Calculated properties

## Mo2Ga2Al7 [C2/m]
r²SCAN results
unscreened free-carrier plasma energy ħω_p: 3.20 eV
lowest bare plasma energy over all polarisations: 1.93 eV
lowest plasmon frequency: 17.30 eV
solar-weighted absorptance of an optically thick sample: 49 %
visible light transmission (VLT) through a 10 nm film: 20 %
bandwidth of hyperbolic dispersion: 0.00 eV

## Ba2P2O7 [No. 62]
r²SCAN results
incompressibility: 59 GPa

## Pd5CuAg2 [No. 139]
r²SCAN results
zz component of the Cu electric-field-gradient tensor in its principal axis system: 0.45 ×10²¹ V/m²
copper electric field gradient (EFG) asymmetry parameter: 0.00
Cu quadrupolar coupling constant CQ (absolute value): 2.37 MHz
highest nuclear quadrupole resonance frequency of copper: 1.19 MHz

## Mo4FeB3 [No. 140]
r²SCAN results
remark: metallic, and in good metals electrons carry most of the heat
ratio of bulk modulus to shear modulus: 1.84
longitudinal speed of sound: 7.64 km/s
speed of sound (transverse waves): 4.29 km/s
average speed of sound: 4.77 km/s
Debye temperature (ΘD): 636 K
κph,min: 1.8 W/(m K)

## BaAg2TiS4 [I222]
r²SCAN results
elastic stiffness constant C44: 14.0 GPa
elastic stiffness constant C55: 10.1 GPa
elastic stiffness constant C66: 19.3 GPa

## Na2PtCl6 [No. 14]
r²SCAN results
ΔEf: -1.33 eV/atom
measured: Na2PtCl6 (phase not stated): formation enthalpy = -273.6 kcal/mol (298 K)

## Mg2PBr [No. 166]
r2SCAN shifted to the HSE06 gap results
calculated blueshift of the absorption onset from the bandgap: 0.88 eV
direct-transition absorption onset at α = 10 × 10⁴ cm⁻¹: 3.65 eV
optical absorption coefficient for vertical transitions at a wavelength of 589 nm: 0.00 per μm
theoretical maximum power conversion efficiency of a 0.5 μm thick solar cell from direct absorption: 7.3 %

## BaCr2AsO10 [P-1]
r2SCAN + SOC results
hole-band spin splitting: 0.00 meV
valence-band linear Rashba/Dresselhaus spin-splitting coefficient: 0.00 eV Å
conduction-band spin splitting: 0.00 meV
conduction-band spin-splitting constant α: 0.00 eV Å

## NaRhF5 [No. 15]
r²SCAN results
average Bader charge of Na: 0.92 e
average Bader charge of Rh: 2.05 e
average Bader charge of F: -0.59 e

## TiTaMo6 [No. 123]
r²SCAN results
unscreened free-carrier plasma energy ħω_p: 7.18 eV
lowest plasmon frequency: 11.08 eV
localised surface plasmon Q factor (−ε1/ε2) for 633 nm light: 0.09
solar-weighted absorptance of an optically thick sample: 33 %
visible light transmission (VLT) through a 10 nm film: 16 %
bandwidth of hyperbolic dispersion: 0.00 eV

## Ca4MnN4 [P-1]
r²SCAN results
mean atomic volume: 14.9 Å3/atom

## Ta4CoSi [I422]
r²SCAN results
total magnetic moment per atom: 0.00 μB per atom